Computed values

1. clean (100) facet of TiN, ordered monolayer of the phosphonic acid C12H27O3P (R-PO(OH)2 → RPO3* + H2, R = dodecyl), 3.74 molecules/nm², 1 per cell: rev-vdW-DF2 (remark: this kind of calculation missed its lab check; such changes were mostly too negative) ΔΦ 0.64 eV
2. Mo(110) with one threefold-site O atom per two top-layer Mo atoms (2×1 periodicity), Si atom (in SiH3; bonded to 3 H, and to O of the surface) of reacted SiH4 (split into SiH3 (on O) and H (on Mo)), adsorbate coverage of 0.89 per nm²: r2SCAN ΔSCF on r2SCAN+rVV10 geometries (remark: not checked against measurements; other products may be lower) ΔBE(Si 2p3/2) vs. Si bonded to 4 H in gas-phase SiH$_{4}$, after adding the work function Φ of the adsorbate-free surface -0.65 eV, initial-state Si 2p3/2 binding energy shift (vs. Si bound to 4 H in gaseous SiH$_{4}$, work function of the adsorbate-free surface added) 1.54 eV, screening contribution to the Si 2p3/2 binding energy shift with respect to Si bound to 4 H in gaseous SiH$_{4}$, with the work function of the adsorbate-free surface added -2.19 eV
3. pristine ruthenium (0001) substrate, intact adsorbed AlMe2Cl, adsorbate coverage of 0.99 per nm²: r2SCAN on r2SCAN+rVV10 geometries (remark: at best metastable, as a reacted form is lower) work function of the adsorbate-covered surface 4.35 eV
4. gaseous Ga(SiCl3)Cl2, name: dichloro(trichlorosilyl)gallium: ωB97M-V//ωB97X-D3(BJ) Ga 4p contribution to the orbital occupied by the extra electron at the optimized anion geometry 32 %, Ga 4s contribution to the orbital occupied by the extra electron at the optimized anion geometry 25 %, Cl 3p contribution to the orbital occupied by the extra electron at the optimized anion geometry 24 %, Si 3s contribution to the orbital occupied by the extra electron at the optimized anion geometry 6 %, excess-electron orbital weight outside the occupied free-atom shells (relaxed anion) 9 %, RMS orbital radius of the additional electron in the relaxed negative ion 2.2 angstrom